First-principles data

reaction Ir(hfac)(CO)2* → Ir(CF3C(O)CC(CF3)O)(CO)2* + H* on Ir(111) precovered with 1.2 hfac per nm², 1.61 nm² cell, hfac: hexafluoroacetylacetonate by rev-vdW-DF2 => carbon-hydrogen distance in the activated complex (bond being broken) 1.50 Å, magnitude of the imaginary frequency at the transition state in the rigid-slab approximation 761 cm^-1, q_Bader(ads) at the TS -0.94 e, ZPE correction to Ea,fwd -0.24 eV